Simulation summary

r2SCAN+U run on tetragonal manganese tetrafluoride (MnF4) (I41/a, No. 88) finished: bulk over shear modulus = 1.48, longitudinal sound speed = 3.88 km/s, transverse sound speed = 2.31 km/s, mean sound speed = 2.56 km/s, Debye temperature = 332 K, minimum lattice thermal conductivity = 0.90 W/(m K)
r²SCAN run on tetragonal MgPtTeO6 (P42nm, No. 102) finished: bulk over shear modulus = 2.11, longitudinal sound speed = 6.57 km/s, transverse sound speed = 3.54 km/s, mean sound speed = 3.95 km/s, Debye temperature = 531 K, minimum lattice thermal conductivity = 1.5 W/(m K)